Computed values

According to r2SCAN on r2SCAN+rVV10 geometries, a surface Ti atom (bonded to 5 O, and to Cl of the adsorbate; 1.6 Å below the adsorbate-free surface's top heavy atom) beside intact adsorbed MoO2Cl2 on hydroxylated (001) surface of anatase TiO$_{2}$ with 4.7 terminal OH groups per nm² (coverage 0.78 per nm²) (remark: the real surface's full reconstruction is left out) has a Bader charge of Ti (ground state) of 2.29 e and a Bader charge of Ti (with the core hole, counting its charge) of 2.09 e.

According to r2SCAN, W-site Ti (TiW) in WC (P$\bar{6}$m2) has a Bader charge of Ti of 1.65 e, a magnetic moment of Ti of 0 μB, a relaxation volume of 0.0 Å³, a shortest Ti-C distance of 2.23 Å and a shortest Ti-W distance of 2.82 Å.

At the r2SCAN on r2SCAN+rVV10 geometries level, a Ti atom (bonded to 4 N, and to N of the surface) of intact adsorbed Ti(NMe2)4 on clean (10$\bar{1}$0) surface of GaN (coverage 1.01 per nm²) (remark: partly dissociated, with a bond stretched by over 18%; less sure, as electrons probably drifted into a level that the hole pulls down) shows a Bader charge of Ti (with the core hole, counting its charge) of 1.77 e and an adsorbate's gain of Bader electrons with the core hole (which overstates the charge transfer) of 0.47.

At the r2SCAN level, Ti_i in amorphous HfAl$_{2}$O$_{5}$ (charge 0, mean over cells) (remark: a learned potential made the glass; an electronic state is unsure) shows a Bader charge of Ti (at the start of migration) of 1.42 e, a net spin moment (at the start of migration) of 1 μB, a distance from Ti to its nearest atom (at the start of migration) of 2.00 Å and a strain energy of the glass (at the start of migration) of 3.91 eV.

According to r2SCAN on r2SCAN+rVV10 geometries, a surface Ti atom (bonded to 9 Ti, and to N and C of the adsorbate; 0.3 Å above the adsorbate-free surface's top heavy atom) beside reacted SiMe3(NMe2) (split into C5H14NSi (on Ti) and H (on Ti)) on clean Ti(0001) (coverage 0.84 per nm²) (remark: other products may be lower) has a Bader charge of Ti (ground state) of 0.60 e and a Bader charge of Ti (with the core hole, counting its charge) of 0.04 e.